Calculated properties

HfBr4 on dehydrated amorphous SiO2 with strained, exposed Si and 1.4 free OH/nm², associative (non-dissociative) adsorption at 0.69 nm⁻² | r²SCAN+rVV10 (remark: one small patch, and a learned potential made the glass; the surface is metastable, as it has a lower form; at best metastable, as a reacted form is lower in r2SCAN+rVV10) | net atoms-in-molecules (Bader) charge on the adsorbate: 0.02 e | vacuum energy level shift on adsorption: 0.23 eV
amorphous Al2O3 film surface with an areal OH density of 7.2/nm², reaction O-H* + HfCl4 → O-HfCl3* + HCl at a full inhibitor layer of (dimethylamino)trimethylsilane (bound by SiMe3(NMe2) + H* → SiC3H9* + C2H7N; 2.7 per nm²), less one molecule per cell,, A = 1.11 nm², P = 10 Pa | transition-state theory on optB88-vdW//r²SCAN+rVV10 (remark: not checked against measurements; one patch of a glass that a learned potential made; the slab has a lower form; with estimated vibrations) | activation energy of the reaction from the adsorbed state, from the local Arrhenius slope at 250 °C: 0.89 eV | log10 of the first-order rate constant for reaction of the adsorbed species, in s⁻¹, at 250 °C: 4.6 | log10 of the backward rate constant (s⁻¹) at 250 °C: 12.0 | log10 of the fraction of impinging molecules that react at 250 °C: 0.0
N_i at the CoSi2(111)/Ru(0001) CSL interface (Si-terminated CoSi2), most stable solute site, one solute atom every 0.86 nm², 7:13 match of surface cells, rotated 5.2°, Ru strained 2% and 2% in-plane | r²SCAN (remark: an idealized interface, with no sites tried inside the Ru) | closest N-Ru separation at the solute atom: 1.95 angstrom | atoms-in-molecules (AIM) charge of the N solute atom: -1.10 e | N solute Voronoi volume: 8.5 Å^3
clean Ru(0001), surface Ru atom (bonded to 9 Ru, and to N of the adsorbate; 0.1 Å above the adsorbate-free surface's top heavy atom) beside intact adsorbed HNMe2, areal coverage of 0.99 per square nanometer | PBEsol ΔSCF on r²SCAN+rVV10 geometries (remark: its lab check passed, but had no case like this) | Ru 3d5/2 core-level binding energy relative to EF (calibrated against one experimental peak): 279.86 eV | ΔEB(Ru 3d5/2) relative to the substrate line: -0.14 eV
adsorbed O atom on the bare (10-10) surface of GaN, surface concentration 1.01E14 cm-2 | RPBE-D3//r²SCAN+rVV10 (remark: not checked against measurements) | E_slab+ads − E_slab − E_ads,free: -3.18 eV | Ead referenced to 0.5 O2: -0.29 eV
Ge (Fd-3m, No. 227), Ge knock-on, PKA bonded to 4 Ge, 144-atom supercell, T = 0 K, recoil about 3° off [100] and 52° from the direction to a bonded neighbor, impact parameter 1.9 Å with the Ge atom 1.5 Å ahead, single trajectory at a PKA energy of 17.2 eV | RPBE on r²SCAN geometries (remark: not checked against measurements) | E_stored (relaxed defect configuration): 4.67 eV
gaseous GaMe2(OH), name: hydroxodimethylgallium | binary-encounter-Bethe (BEB) theory on Hartree-Fock orbitals with an ωB97M-V threshold (remark: not checked against measurements) | peak value of the total electron ionisation cross-section Q_ion: 10.4 Å² | electron energy at the ionization cross section maximum: 80 eV
TiTaN2 (I41/amd, No. 141), Al interstitial, atomically ordered alloy | PBEsol on r²SCAN geometries (remark: not checked against measurements) | heat of solution of Al from bulk aluminum: 8.29 eV
ferroelectric t-KNbO3(001) (P4mm) between (001)-oriented palladium plates with no voltage across them, 16 cation planes from NbO2 at the bottom to KO at the top, Pd (fcc) strained to the film's in-plane cell, sharp-interface monodomain model, P directed bottom to top after flipping spontaneously | PBEsol with a finer k-mesh on r²SCAN+rVV10 geometries (remark: the same calculation in HSE06 missed its lab check; carriers spilled into the film in r2SCAN+rVV10, so barriers and fields reflect a pinned band edge, not the interface) | electron Schottky barrier height with polarization pointing away from the interface: -0.11 eV | electron barrier Φe at the interface with positive bound polarization charge: 0.29 eV | hole barrier height for polarization directed away from the interface: 1.66 eV | hole injection barrier at the electrode to which the polarization points: 1.26 eV
diamond cubic Si, complex of Ag on a lattice site and a H interstitial, charge +1, spin 1/2, about C1 symmetry, nucleus: Ag with 1 H at 1.77 Å and 4 Si at 2.40 to 2.77 Å, part of the defect, 2.52 Å from the atom with the most spin | HSE06 (remark: transition-metal guests' couplings missed their lab check) | principal ¹⁰⁷Ag hyperfine coupling constant of smallest magnitude: -23.7 MHz | intermediate-magnitude principal value of the ¹⁰⁷Ag hyperfine tensor: 24.9 MHz | ¹⁰⁷Ag A-tensor principal component (largest in magnitude): 31.5 MHz | core-polarization part of the isotropic ¹⁰⁷Ag hyperfine coupling: 1.45 MHz
splitting of HCOOH* into HCO* and OH* on the (110) face of molybdenum with preadsorbed chlorine at 5.3 × 10¹⁴ cm⁻², supercell area of 1.12 nm² | harmonic transition-state theory on r²SCAN+rVV10//rev-vdW-DF2 (remark: the same calculation in rev-vdW-DF2 missed its lab check on clean surfaces' barriers; the layer rearranges into a higher form than its reference, and a lower one may exist; any barrier to entering the layer is left out) | log₁₀ of the reaction probability per gas-surface collision at 300 °C, without blocking by the layer: 0.0
a-InGaZnO (In:Ga:Zn = 1:2:1), O atom (bonded to 3 In and 1 Ga; 2.96 Å from the defect) at interstitial H (charge -1; as H on metal; nearest metals In at 1.8 Å, Ga at 2.2 Å, Ga at 2.7 Å, Zn at 3.1 Å and In at 3.1 Å) | r²SCAN (remark: such values missed their lab check; a learned potential made the glass; usually not the lowest form at this charge; the sign means little, as η is near 1) | ¹⁷O quadrupolar coupling constant C_Q: -3.09 MHz | η (EFG): 0.96
the gas-phase reaction Rh(MeCp)(C2H4)2 + H2 → RhH(C2H4)2 + MeCpH | ωB97M(2)//PBE0-D3(BJ) (remark: not checked against measurements; the saddle lies below the separated products; oxidative addition wasn't searched) | enthalpy of activation, ΔH‡, at T = 298 K for a single step, with separated reactants as the zero of enthalpy: 184.3 kJ mol⁻¹
an extra Li atom in hydrogenated amorphous silicon carbonitride (SiCN:H) with 39% H, Fermi level at mid-gap | DD-PBE0 on r²SCAN geometries (remark: not checked against measurements; the glass is a bond-switching model) | preferred charge state: 1 e
the gas-phase dissociative electron attachment e⁻ + Ti(OMe)3(SMe) → Ti(OMe)2(SMe)⁻ + OCH3 | B2GP-PLYP-D3(BJ)//ωB97X-D3(BJ) (remark: not checked against measurements) | thermodynamic threshold energy at 0 K: 3.90 eV
organosilicate glass (SiCOH) with CH2 as a quarter of its bridges (modelled as Si32C16O48H32), reaction Si-O + NH3 → Si-NH2 + H-O of one molecule with one Si-O bond, at one 1.62 Å bond picked as typical, with the attacked Si bonded to 4 O, and the leaving O to 2 Si at an angle of 136° to the bond | r²SCAN+rVV10 (remark: the glass is a bond-switching model) | zero-point vibrational energy correction for the pre-reactive complex with respect to the separated molecule and glass: 0.11 eV | ZPE of the transition state minus that of the free gas and the empty glass: -0.02 eV | zero-point contribution to the energy of reaction (referenced to the isolated molecule and pristine glass): 0.09 eV